Within DFT (PBEsol), monoclinic (P21/c) ZrO2 with Ca on 3.12% of the cation sites and compensating vacancies on 1.56% of the O sites (stress-free, one quasi-random Zr31CaO63 cell) (remark: not checked against measurements) is found to have a theoretical VBM–CBM gap (counting any defect levels) of 3.63 eV.

Within r²SCAN-D4//ωB97X-D3(BJ), the electron-attachment-induced cleavage of vapor-phase SnBr₂I into neutral SnBrI and the atomic bromine anion (remark: not checked against measurements) is found to have a 0 K thermochemical limit for the reaction of -1.61 eV.

the aqueous cleavage of the Si-N bond of Si(SiH3)(NH2)2-NHSiH3 (a cluster model of silicon-rich nitride) by H3PO4 (1 M etchant, 3 more waters treated explicitly, associative channel) was studied in ωB97M-V/SMD//B3LYP-D4 (remark: this method missed its lab check; no saddle was found, so a constrained structure stands in for it), where its Gibbs energy of activation for TS1 measured from the separated reactants (Si-O formation and H transfer, 25 °C) equals 15.7 kJ mol⁻¹ and its ΔG_TS4 relative to the sum of the isolated reactants (Si-N scission, T = 25 °C) equals -22.8 kJ mol⁻¹.

monoclinic (P21/c) HfO2 (clamped to the polar phase's (011) plane at 0% biaxial strain, in its own lowest orientation) was studied in DFT (PBEsol) (remark: not checked against measurements), where its relative energy with respect to the ferroelectric Pca2_1 film equals 50.3 meV per formula unit.